Task: estimate the r2SCAN result for Sc at the Σ17 (410) symmetric tilt grain boundary about [001] in fcc Cu (solute in place of Cu, solute density per area 1.26 nm⁻²).
Answer: shortest Sc-Cu distance 2.71 Å, Bader charge of the Sc solute 1.63 e and expansion normal to the boundary, relative to the clean one 0.07 Å